Calculated properties

[DFT-r2SCAN] Bi in place of Cu at a Σ5 symmetric tilt grain boundary in FCC Cu (boundary plane (310), tilt axis [001]), one Bi atom per 0.20 nm² of boundary, pulled along its normal at 0 K with the lateral lattice held, 40-site bicrystal 3.6 Å across at its narrowest with boundaries 12 Å apart, strain counted from the clean bicrystal's length: distance between the Cu-Cu neighbours that the load stretches most (at the highest stress) = 3.36 Å, radius of the largest void, to the nearest nucleus (at the highest stress) = 2.1 Å, largest lateral slip between neighbouring atoms (at the highest stress) = 0.2 Å